Simulation summary

## TiGe2O6 (P-31m), on the lattice of ZrGe2O6
GGA-PBEsol results
elastic stiffness constant C33: 252.2 GPa
elastic stiffness constant C44: 118.4 GPa
Hill-averaged Poisson ratio: 0.216
longitudinal acoustic velocity (polycrystalline average): 7.713 km/s
shear sound speed (polycrystalline): 4.640 km/s
θD from the mean sound velocity: 698.0 K

## HfIn5Rh (P4/mmm)
GGA-PBEsol results
elastic stiffness constant C33: 149.4 GPa
elastic stiffness constant C44: 34.28 GPa
Hill-averaged Poisson ratio: 0.334
longitudinal acoustic velocity (polycrystalline average): 3.869 km/s
shear sound speed (polycrystalline): 1.933 km/s
θD from the mean sound velocity: 232.7 K

## Zr2CoPtCu2In2 (P-4m2), on the lattice of Zr2CoPtCu2Al2
GGA-PBEsol results
elastic stiffness constant C33: 263.6 GPa
elastic stiffness constant C44: 98.27 GPa
Hill-averaged Poisson ratio: 0.373
longitudinal acoustic velocity (polycrystalline average): 5.244 km/s
shear sound speed (polycrystalline): 2.356 km/s
θD from the mean sound velocity: 321.8 K

## Hg2SSnTe2 (P3m1)
GGA-PBEsol results
elastic stiffness constant C33: 44.05 GPa
elastic stiffness constant C44: 13.83 GPa
Hill-averaged Poisson ratio: 0.343
longitudinal acoustic velocity (polycrystalline average): 2.661 km/s
shear sound speed (polycrystalline): 1.301 km/s
θD from the mean sound velocity: 137.6 K